r2SCAN-D4//ωB97X-D3(BJ) gives the gas-phase dissociative electron attachment e⁻ + ZrClBr → ZrCl + Br⁻ (remark: not checked against measurements; a ground state's spin is unsure) a thermochemical threshold energy at 0 K of 1.33 eV. transition-state theory on rev-vdW-DF2//r2SCAN+rVV10 gives the reaction O-H* + MoO2Cl2 → O-MoO2Cl* + HCl at a full inhibitor layer of ethanol (bound by EtOH + OH* → C2H5O* + H2O; 3.4 per nm²) on amorphous SiO2 with 4.1 OH/nm² (1.45 nm² cell, gas at 10 Pa) (remark: not checked against measurements; one patch of a glass that a learned potential made; the slab has a lower form; with estimated vibrations) a log10 of the net rate per site in s⁻¹, ignoring competing reactions (250 °C) of -8.0, a log10 of the net rate per site in s⁻¹, ignoring competing reactions (400 °C) of -6.5 and a log10 of the net rate per site in s⁻¹, ignoring competing reactions (550 °C) of -5.4. HSE06 on r2SCAN geometries predicts that a Ga atom (bonded to 4 O; 3.86 Å from the defect) at interstitial H (charge -1; as H on metal; nearest metals Ga at 1.6 Å, Zn at 2.9 Å, Ga at 3.2 Å, In at 3.2 Å and Ga at 3.3 Å) in a-InGaZnO4 (remark: such values missed their lab check; a learned potential made the glass; usually not the lowest form at this charge) has a quadrupole coupling C_Q of ⁷¹Ga of 28.9 MHz. ωB97M-V//ωB97X-D3(BJ) predicts that the gas-phase ligand exchange Co(acac)2 + AlH3 → CoH(acac) + AlH2(acac) (acac: acetylacetonate) has a Eckart tunneling factor at the highest transition state (100 °C) of 1, a Eckart tunneling factor at the highest transition state (200 °C) of 1, a Eckart tunneling factor at the highest transition state (300 °C) of 1 and a Eckart tunneling factor at the highest transition state (400 °C) of 1. optB86b-vdW on r2SCAN geometries predicts that Na on Si's site in WSi2 (space group I4/mmm) (rich limits set by the pure elements or spontaneous vacancies, ignoring other compounds) (remark: not checked against measurements; may not be converged with the cell's size) has a solution energy (W-rich, Na from bulk Na) of 2.68 eV and a solution energy (Si-rich, Na from bulk Na) of 3.14 eV. B3LYP-D4/C-PCM gives the third intermediate in the aqueous cleavage of the Si-N bond of Si(NH2)3-N(CH3)SiH3 (a cluster model of SiCN) by HF2⁻ (3 further explicit waters, etchant at 1 mol/L, associative path; at this point: adduct) a Si-N distance (bond to the leaving group) of 2.102 Å, a Si-F distance (new bond) of 1.725 Å and an angle between the new bond and the bond to the leaving group of 177 degrees. r2SCAN+rVV10 with PBEsol's Born charges and ε∞ predicts that a rutile TiO2 supercell (8 formula units) containing 1 oxygen vacancy and 2 Al substituting for Ti (lowest arrangement found, (110) film at +1% biaxial strain, space group Cm, the ideal rutile cell's axes a ≤ b, single domain at 0 K and fixed strain) (remark: this method missed its lab check; undoped rutile TiO2 comes out much too soft) has a lowest principal static permittivity of 33.7, a middle principal static permittivity of 35.7 and a highest principal static permittivity of 111. rev-vdW-DF2//r2SCAN+rVV10 predicts that the reaction SiH2CH3* → SiH(CH3)* + H* (decomposition of an adsorbed fragment; the group's H moves to a surface Si atom that is three or more bonds from its site, and its Si atom bonds to a surface Ge atom that is two bonds from its site) at the two atoms of one dimer (Si-SiH2CH3 and Si-H) on otherwise clean Si0.5Ge0.5(001)(2×1) of an unrelaxed epilayer lattice-locked to silicon, −2.0% biaxial strain (2.36 nm² cell) (remark: not checked against measurements; a state with two lone dangling bonds may have a lower, spin-polarized form; one random arrangement of the alloy) has a reaction energy of 0.13 eV.